Computed values

* BeZn2S2Te (Imm2), (010) surface, 7.8 Å film: HSE06@PBE ionization energy 5.37 eV